Computed values

compound  symmetry  case  theory  ionization potential [eV]
(11-20)-oriented MgZnPI surface  P3m1  4.3 Å thick film  optB88-vdW  5.59
HgZnTe2  R3m  (11-20) surface, 11.1 Å film  PBEsol  5.01